HSE06 gives RbKTe5 [Cm] a calculated band gap Eg of 0.7 eV.

r²SCAN predicts that U₃Fe₄Ge₄ [Immm, #71] has an average partial charge on uranium by Bader partitioning of 1.31 e, an average partial charge on iron by Bader partitioning of -0.01 e and an average partial charge on germanium by Bader partitioning of -0.97 e.

r2SCAN+rVV10 predicts that Rb₂ScSe₃ [Cmcm, #63] has a V/N of 32 Å³ per atom.

r2SCAN+rVV10 predicts that Ga₂TeSeS [Cc, #9] has an elastic modulus c46 of -1.3 GPa.

HSE06 predicts that LiTlPtO4 [Imma] has a calculated band gap Eg of 2.5 eV.

r²SCAN gives SrCa₄Zn₅ [P4/mmm, #123] a bulk modulus B0 of 35 GPa.

r²SCAN predicts that BaNiZn [Pnma] has an unscreened intraband plasma energy of 2.46 eV, a minimum Drude plasma frequency over polarization directions of 1.82 eV, a lowest bulk plasmon energy of 6.93 eV, a quasi-static Q_LSPR (−ε1/ε2) at 633 nm of 0.30, a solar absorptance at zero transmittance of 45 % and a luminous transmittance of a 10 nm thick film of 38 %.

HSE06 gives Fe₃Co₂ [I4/mmm, #139] a calculated band gap Eg of 0.0 eV.

r²SCAN gives Ba₂AuIn₂ [Amm2, #38] an unscreened intraband plasma energy of 3.61 eV, a minimum Drude plasma frequency over polarization directions of 2.20 eV, a lowest bulk plasmon energy of 9.50 eV, a quasi-static Q_LSPR (−ε1/ε2) at 633 nm of 0.22, a solar absorptance at zero transmittance of 42 % and a luminous transmittance of a 10 nm thick film of 39 %.

r²SCAN predicts that KLiHfO₃ [Cmcm, #63] has an average partial charge on potassium by Bader partitioning of 0.85 e, an average partial charge on lithium by Bader partitioning of 0.86 e, an average partial charge on hafnium by Bader partitioning of 2.64 e and an average partial charge on oxygen by Bader partitioning of -1.45 e.

r²SCAN gives Ni₃Sn₂Se₂ [R3̄m, #166] a calculated band gap Eg of 0.0 eV.

r²SCAN gives Ta4Nb2Zn3C3 [C2/c] an average partial charge on tantalum by Bader partitioning of 1.32 e, an average partial charge on niobium by Bader partitioning of 1.28 e, an average partial charge on zinc by Bader partitioning of -0.62 e and an average partial charge on carbon by Bader partitioning of -2.00 e.